Simulation summary

Formula	System	Method	Shortest bond length between an Cl atom of the adsorbate and an Hf atom of the surface [Å]	Shortest bond length between an H atom of the adsorbate and an O atom of the surface [Å]
HCl on clean monoclinic HfO2(-111)	coverage 0.76 per nm², reacted: split into Cl (on Hf) and H (on O), 1 Cl-H bond opened	r²SCAN+rVV10	2.54	0.96